Simulation summary

Task: estimate the BLYP result for As4BeGeMnSi (space group #82) (remark: doubtful: it includes the strain energy of another functional's geometry).
Answer: alloy formation enthalpy from the I-4 parent compounds Be2GeSiAs4 and Mn2GeSiAs4 23.77 meV/atom

Task: estimate the MS1 result for InTiZr (space group #194).
Answer: theoretical band gap 0.00 eV

Task: estimate the LDA result for AlPdSi2Y (space group #119).
Answer: E_f -0.80 eV per atom

Q: What does MACE-MPA-0 (machine-learned potential) give for Pd6SnTa (space group #123)?
A: The B0 is 167 GPa.

Q: What does HSE06 give for CO2 (space group C2) (-3% biaxial strain in the (001) plane, other dimensions held)?
A: The theoretical minimum direct band gap is 10.33 eV.

Task: estimate the PBEsol result for HgCu4 (space group I4/m) (+2% uniaxial strain along [110], other dimensions held) (remark: without LO-TO splitting).
Answer: ω_max(Γ) 194 cm⁻¹

Task: estimate the LDA result for Ca2I6Mn (space group #162) (remark: without LO-TO splitting).
Answer: ω_max(Γ) 217 cm⁻¹

Q: What does PBEsol give for CGe (space group Pmm2) (remark: doubtful)?
A: The average DOS within approximately ±0.2 eV of the Fermi level is 0.215 states/eV per atom.